[LDA] ZrS2Br2 (space group C2/m), sheet, 3 layers: calculated smallest direct gap = 1.394 eV
[HSE12s] Mg2ZnO3 (space group P4/nmm): calculated band gap = 4.54 eV
[PBEsol] In8Mg(001) (space group I4/mmm), 9.8 Å thick film: calculated band gap = 0.00 eV
[PBE0] InPt2Hf2Sb (space group I-42d): calculated band gap = 1.83 eV